Simulation summary

1. LaScO2Te (Cmcm, no. 63): r2SCAN shifted to the HSE06 gap n(0) 2.60, high-frequency dielectric constant 6.78, index of refraction at 589 nm 2.87, zero-frequency electronic birefringence Δn(0) 0.250, birefringence at 589 nm 0.391, direct-transition absorption onset at α = 1 × 10⁴ cm⁻¹ 2.65 eV
2. Cs3ScNp2Te6 (C2/m, no. 12): r2SCAN+rVV10 shifted to the HSE06 gap n(0) 2.53, high-frequency dielectric constant 6.39, index of refraction at 589 nm 3.12, zero-frequency electronic birefringence Δn(0) 0.275, birefringence at 589 nm 0.919, direct-transition absorption onset at α = 1 × 10⁴ cm⁻¹ 1.82 eV
3. Na2CuAsS4 (I-4, no. 82): r2SCAN shifted to the HSE06 gap n(0) 2.37, high-frequency dielectric constant 5.60, index of refraction at 589 nm 2.67, zero-frequency electronic birefringence Δn(0) 0.096, birefringence at 589 nm 0.102, direct-transition absorption onset at α = 1 × 10⁴ cm⁻¹ 2.44 eV
4. K2LiPSe4 (Fddd, no. 70): r2SCAN+rVV10 shifted to the HSE06 gap n(0) 2.08, high-frequency dielectric constant 4.32, index of refraction at 589 nm 2.19, zero-frequency electronic birefringence Δn(0) 0.039, birefringence at 589 nm 0.071, direct-transition absorption onset at α = 1 × 10⁴ cm⁻¹ 2.83 eV
5. NiV3O8 (C2, no. 5): r2SCAN+U shifted to the HSE06 gap n(0) 1.90, high-frequency dielectric constant 3.62, index of refraction at 589 nm 2.06, zero-frequency electronic birefringence Δn(0) 0.058, birefringence at 589 nm 0.080, direct-transition absorption onset at α = 1 × 10⁴ cm⁻¹ 2.39 eV
6. MgScGaO4 (Imma, no. 74): r2SCAN shifted to the HSE06 gap n(0) 1.86, high-frequency dielectric constant 3.46, index of refraction at 589 nm 1.89, zero-frequency electronic birefringence Δn(0) 0.028, birefringence at 589 nm 0.030, reciprocal dispersive power 44
7. Cs3OBr (P6_3/mmc, no. 194): r2SCAN+rVV10 shifted to the HSE06 gap n(0) 1.80, high-frequency dielectric constant 3.25, index of refraction at 589 nm 1.86, zero-frequency electronic birefringence Δn(0) 0.016, birefringence at 589 nm 0.024, reciprocal dispersive power 20
8. TlAgMnI4 (I-4, no. 82): r2SCAN+U+rVV10 shifted to the HSE06 gap n(0) 2.16, high-frequency dielectric constant 4.67, index of refraction at 589 nm 2.26, zero-frequency electronic birefringence Δn(0) 0.135, birefringence at 589 nm 0.158, reciprocal dispersive power 15
9. Cu2ZrTeSeS (C2/m, no. 12): r2SCAN shifted to the HSE06 gap n(0) 3.24, high-frequency dielectric constant 10.5, index of refraction at 589 nm 3.48, zero-frequency electronic birefringence Δn(0) 0.479, birefringence at 589 nm 0.516, direct-transition absorption onset at α = 1 × 10⁴ cm⁻¹ 1.00 eV
10. Na4Sn3F10 (C2/c, no. 15): r2SCAN shifted to the HSE06 gap n(0) 1.59, high-frequency dielectric constant 2.53, index of refraction at 589 nm 1.63, zero-frequency electronic birefringence Δn(0) 0.049, birefringence at 589 nm 0.066, reciprocal dispersive power 21
11. Bi4Nb2O11 (P-1, no. 2): r2SCAN shifted to the HSE06 gap n(0) 2.36, high-frequency dielectric constant 5.56, index of refraction at 589 nm 2.46, zero-frequency electronic birefringence Δn(0) 0.051, birefringence at 589 nm 0.057, reciprocal dispersive power 19
12. KNdS2 (R-3m, no. 166): r2SCAN+rVV10 shifted to the HSE06 gap n(0) 2.17, high-frequency dielectric constant 4.70, index of refraction at 589 nm 2.28, zero-frequency electronic birefringence Δn(0) 0.116, birefringence at 589 nm 0.147, reciprocal dispersive power 14
13. Ba3FeUS6 (R-3c, no. 167): r2SCAN+rVV10 shifted to the HSE06 gap n(0) 2.34, high-frequency dielectric constant 5.47, index of refraction at 589 nm 2.49, zero-frequency electronic birefringence Δn(0) 0.213, birefringence at 589 nm 0.337, direct-transition absorption onset at α = 1 × 10⁴ cm⁻¹ 2.36 eV
14. Rb3La2NpS6 (C2/m, no. 12): r2SCAN+rVV10 shifted to the HSE06 gap n(0) 2.18, high-frequency dielectric constant 4.73, index of refraction at 589 nm 2.41, zero-frequency electronic birefringence Δn(0) 0.182, birefringence at 589 nm 0.396, direct-transition absorption onset at α = 1 × 10⁴ cm⁻¹ 2.18 eV
15. NdTmH2Br4 (P-6m2, no. 187): r2SCAN+rVV10 shifted to the HSE06 gap n(0) 2.08, high-frequency dielectric constant 4.34, index of refraction at 589 nm 2.15, zero-frequency electronic birefringence Δn(0) 0.078, birefringence at 589 nm 0.093, reciprocal dispersive power 25
16. ordered PtSe1.5S0.5 (P-3m1, no. 164): r2SCAN+rVV10 shifted to the HSE06 gap n(0) 4.47, high-frequency dielectric constant 20.0, index of refraction at 589 nm 4.55, zero-frequency electronic birefringence Δn(0) 0.410, birefringence at 589 nm 2.059, direct-transition absorption onset at α = 1 × 10⁴ cm⁻¹ 0.93 eV